Computed values

MnAlSb2O6 (P1) by r2SCAN+rVV10 → net moment 0.00 μB/atom